DFT results

reaction RuCp(CO)2* → RuCp(CO)* + CO* on Ru(0001) / harmonic transition-state theory on rev-vdW-DF2 (remark: this method missed its lab check on barriers) / base-10 logarithm of the forward reaction rate constant in s⁻¹ at 200 °C: 9.8 / base-10 logarithm of the forward reaction rate constant in s⁻¹ at 300 °C: 10.4 / base-10 logarithm of the forward reaction rate constant in s⁻¹ at 400 °C: 10.8 / log10 of the backward rate constant in site⁻¹ s⁻¹ at 300 °C and unit coverages: 8.6
O3 adsorbed on hydroxylated monoclinic HfO2(001) with 7.6 × 10¹⁴ bridging OH per cm², adsorbed as the whole molecule, 0.95 per square nanometre / HSE06-D3//r2SCAN+rVV10 (remark: not checked against measurements) / electronic adsorption energy ΔE_ads, exothermic negative: -0.45 eV
single gas-phase pair of neutral Sc and I atoms, pair energy minus the sum of the isolated-atom energies, lowest state found / scalar-relativistic MP2 (remark: not checked against measurements; less sure, as one determinant describes the pair poorly) / interatomic potential at 0.45 Å: 2531.5 eV / interatomic potential at 2.4 Å: -2.840 eV
indium zinc oxide (amorphous, 1 In per 1 Zn), Zn atom (bonded to 4 O at 1.98 to 2.00 Å), pristine, quenched model 2 / HSE06 on r2SCAN geometries (remark: such values missed their lab check; a learned potential made the glass) / ⁶⁷Zn quadrupolar coupling constant C_Q: -8.8 MHz
an isolated pair of neutral Mg and Kr atoms, lowest electronic state found / scalar-relativistic r2SCAN / energy gap between the two lowest electronic configurations found at 0.25 Å: 0.15 eV / energy gap between the two lowest electronic configurations found at 0.3 Å: 0.80 eV / energy gap between the two lowest electronic configurations found at 0.35 Å: 0.74 eV / energy gap between the two lowest electronic configurations found at 0.4 Å: 0.73 eV / energy gap between the two lowest electronic configurations found at 0.45 Å: 0.73 eV / energy gap between the two lowest electronic configurations found at 0.5 Å: 0.73 eV
α-Al2O3 (R-3c), C on Al's site next to N on O's site, in its lowest form at each charge / r2SCAN (remark: not checked against measurements) / relaxation volume ΔV_rel of the 0 charge state: 0.9 Å3 / dE_f/dε for biaxial strain in the (001) plane, tension positive, q = 0: 111 meV/% / rate of change of the formation energy with uniaxial-stress tensile strain along [100], q = 0, lowest value over orientations: 24 meV/% / strain derivative of the defect formation energy for uniaxial stress along [100] (tensile strain positive), charge state 0, maximum over defect orientations: 50 meV/%
amorphous multicomponent oxide with In, Ga and Zn cations in a mole ratio of 1:1:4, O atom (bonded to 3 Ga at 1.82 to 1.87 Å), pristine, quenched model 2 / r2SCAN (remark: such values missed their lab check; a learned potential made the glass) / NQCC C_Q for ¹⁷O: 5.40 MHz / EFG tensor asymmetry: 0.31
reaction MoO2Br2(g) + 3/2 Si2H6(g) → Mo(s) + SiBr2(g) + 2 SiO(g) + 9/2 H2(g) / rev-vdW-DF2 (remark: this method missed its lab check, putting depositions too far uphill) / E_elec(products) − E_elec(reactants): 2.86 eV / Gibbs free energy change at 200 °C for gaseous reactants and products each at 1 bar: -0.34 eV / Gibbs free energy change at 300 °C for gaseous reactants and products each at 1 bar: -0.95 eV / Gibbs free energy change at 400 °C for gaseous reactants and products each at 1 bar: -1.56 eV